r2SCAN gives ScBe4B (P6/mmm) a share of sunlight that a flat surface absorbs of 44 %, a plasmonic quality −ε1/ε2 at 250 nm of 0.17, a reflectance at 250 nm of 46 % and a transmittance of daylight through a film 10 nm thick of 18 %.

r2SCAN gives Rh3Sn4 (I41/a) a theoretical band gap of 0.00 eV.

HSE06+D3 predicts that LiTlSe (Pnma) has a net moment of 0.00 μB per atom.

PBEsol, quasi-harmonic to first order gives antifluorite Rh2As a mean linear thermal expansion at 300 K by PBEsol of 7.9 10⁻⁶/K, a mean linear thermal expansion from 300 to 1000 K by PBEsol of 8.4 10⁻⁶/K, a mean Grüneisen parameter at 300 K by PBEsol of 1.98 and a thermal pressure coefficient at 300 K by PBEsol of 5.06 MPa/K.

a thermal average over PBEsol's bands (fitted to HSE06's) gives NaNbS2 (P63/mmc) (carriers: electrons) an electrons' conductivity mass on HSE06's bands of 0.602 mₑ.

G₀W₀@r²SCAN (with r²SCAN's spin-orbit coupling added) gives strontium nitride bromide (R-3m) a theoretical least direct gap by G0W0 with spin-orbit coupling of 3.34 eV and a theoretical excess of the least direct gap over the band gap by G0W0 with spin-orbit coupling of 0.11 eV.

r²SCAN+rVV10 gives TlPt2Se3 (P-3m1) an energy of formation of -0.50 eV per atom.

Measurements on Bi2GeTe4 (R-3m) find a formation enthalpy of -114 kJ/mol. r²SCAN+rVV10 gives Bi2GeTe4 (R-3m) an energy of formation of -0.19 eV per atom.